Computed values

## Mo3Pd5 (Pmm2, orthorhombic)
PET-OMat-S (machine-learned potential) results
remark: without LO-TO splitting
highest phonon wavenumber at q = 0 (without LO–TO splitting): 212 cm⁻¹

## BaSr3Ti4O12 (Amm2)
MACE-MPA-0 (machine-learned potential) results
remark: without LO-TO splitting
highest phonon wavenumber at q = 0 (without LO–TO splitting): 801 cm⁻¹

## MgZnS2 (P-4m2), +0.75% biaxial strain in the (001) plane
HSE06 results
remark: without LO-TO splitting
highest phonon wavenumber at q = 0 (without LO–TO splitting): 348 cm⁻¹

## Cd6Au (R-3)
SevenNet-l3i5 (machine-learned potential) results
remark: without LO-TO splitting
highest phonon wavenumber at q = 0 (without LO–TO splitting): 133 cm⁻¹

## SrCaTeO5 (Cm, monoclinic)
r²SCAN results
remark: without LO-TO splitting
highest phonon wavenumber at q = 0 (without LO–TO splitting): 754 cm⁻¹

## Ti4CrMoFe2 (P4/mmm, tetragonal)
PBEsol results
remark: without LO-TO splitting
highest phonon wavenumber at q = 0 (without LO–TO splitting): 332 cm⁻¹

## MgZrPt (P-62m)
r²SCAN results
remark: without LO-TO splitting
highest phonon wavenumber at q = 0 (without LO–TO splitting): 342 cm⁻¹

## NbCo4Ru5 (P4/mmm, tetragonal)
PET-OMat-S (machine-learned potential) results
remark: without LO-TO splitting
highest phonon wavenumber at q = 0 (without LO–TO splitting): 245 cm⁻¹

## BaMg2Si2O7 (C2/c, monoclinic), (001) in-plane biaxial strain of +4.5%, no out-of-plane cell relaxation
rigid-ion Morse (force field) results
remark: without LO-TO splitting
highest phonon wavenumber at q = 0 (without LO–TO splitting): 926 cm⁻¹

## MnMo3Ga4 (P4/mmm, tetragonal)
PET-OMat-S (machine-learned potential) results
remark: not the ground state; without LO-TO splitting
highest phonon wavenumber at q = 0 (without LO–TO splitting): 225 cm⁻¹

## Mg2PbO4 (C2/m, monoclinic)
PBEsol results
remark: without LO-TO splitting
highest phonon wavenumber at q = 0 (without LO–TO splitting): 596 cm⁻¹

## MnCo5Ga6 (Immm, orthorhombic)
PET-OMat-S (machine-learned potential) results
remark: without LO-TO splitting
highest phonon wavenumber at q = 0 (without LO–TO splitting): 268 cm⁻¹